Simulation summary

Compound	System	Functional	Remark	Result
amorphous Ga2O3	Ga atom (bonded to 4 O at 1.80 to 1.88 Å), quenched sample no. 1, free of defects	HSE06 on r²SCAN geometries	such values missed their lab check; a learned potential made the glass	quadrupole coupling C_Q of ⁷¹Ga 16.6 MHz
N_O in a-InGaZnO4	fourfold O site in the pristine host, with Ga at 1.83 Å and In at 2.11, 2.18 and 2.27 Å	DD-PBE0	a learned potential made the glass; not checked against measurements, and a related check on crystals missed; a single hole may be bound too weakly; one site in one model	transition level below conduction band (+1/0) 1.03 eV; transition level below conduction band (0/-1) 1.63 eV; transition level above valence band (+1/0) 2.40 eV; transition level above valence band (0/-1) 1.81 eV
gas-phase dissociative electron attachment e⁻ + AgCl(CNMe) → AgCl + CNMe⁻ (as loosely held pieces)	CNMe: methyl isocyanide	B2GP-PLYP-D3(BJ)//ωB97X-D3(BJ)	not checked against measurements	thermochemical threshold energy at 0 K 1.92 eV
amorphous In-Ga-Zn-O (In:Ga:Zn = 3:1:2)	O atom (bonded to 4 Zn; 2.66 Å from the defect) at interstitial H (charge -1; as H on metal; nearest metals Ga at 1.6 Å, Zn at 2.1 Å, In at 3.1 Å, Zn at 3.2 Å and In at 3.3 Å)	r2SCAN meta-GGA	such values missed their lab check; a learned potential made the glass; usually not the lowest form at this charge; includes a lasting rearrangement of the glass	quadrupole coupling C_Q of ¹⁷O -0.95 MHz; field-gradient asymmetry η 0.70